Computed values

With PBEsol, we obtain for Ac$_2$O$_3$ (actinium oxide) [P$\bar{3}$m1, #164] (biaxially strained by -2% in the (0001) plane) an average electron effective mass of 0.31 m_0. With PBEsol, we obtain for Mg$_3$SnSi$_2$O$_8$ [C2/m, #12] (biaxially strained by -1% in the (100) plane) an average electron effective mass of 2.19 m_0. With r2SCAN, we obtain for GaSiSbN$_4$ [R3, #146] an average electron effective mass of 0.33 m_0. Calculations on MgTa2O6 [C2/m] with PBEsol (remark: doubtful) yield an average electron effective mass of 1.47 m_0.